First-principles data

formula & symmetry & method & second-order elastic constant C$_{44}$ [GPa] & ħω_p (directional average) [eV] & unscreened plasma energy in the basal plane [eV] & free-carrier plasma energy in the c direction [eV] & mean ρ$_0$ × λ over crystal directions [10⁻¹⁶ Ω m²] & bulk resistivity × MFP, basal plane [10⁻¹⁶ Ω m²] \\
\hline
BaPdIn & P-6m2 & PBEsol & 13.89 & 4.449 & 4.838 & 3.546 & 16.08 & 14.91 \\